Computed values

[BEEF-vdW] CuAg [P4/mmm, tetragonal], +2% axial strain in the [100] direction: N(E) within ~0.2 eV of EF = 0.296 states/eV per atom, average vF = 11.82 10⁵ m/s, strain energy = 1.167 meV per atom, axial stress under uniaxial loading (tensile positive) = 1.315 GPa
[OFR2] CrRh2Ni9 [P4/mmm]: magnetic moment = 0.67 μ_B/atom
[r²SCAN+D3(BJ)] InCuBr4 [C2/m, monoclinic], under biaxial strain of +2.4% in the (100) plane: strain energy = 6.423 meV per atom, average in-plane stress (σxx + σyy)/2 (tensile > 0) = 1.606 GPa
[PET-MAD-S 1.6 (machine-learned potential)] LiK2Sb [Cmcm, orthorhombic]: bulk modulus B = 15 GPa
[DFT (LDA)] Re2Mo2SSe7 [Cm, monoclinic]: theoretical bandgap = 0.00 eV
[rVV10] Cu3AsTe4 [I-42m, tetragonal], [110]–[001] shear strain: +1.5%: N(E) within ~0.2 eV of EF = 0.392 states/eV per atom
[DFT-PBEsol] Sn2CdPbTeSe3 [Fmmm, orthorhombic]: cell volume per atom = 27.1 Å3/atom
[DFT-HSE06] Al2Ga2As3Sb [P3m1, trigonal]: single-crystal elastic constant C13 = 29.91 GPa, single-crystal elastic constant C33 = 148.5 GPa, single-crystal elastic constant C44 = 33.80 GPa, polycrystalline Poisson's ratio ν (Hill average) = 0.247, Vickers hardness HV from an empirical formula = 6.245 GPa, speed of sound (longitudinal, polycrystalline) = 5.174 km/s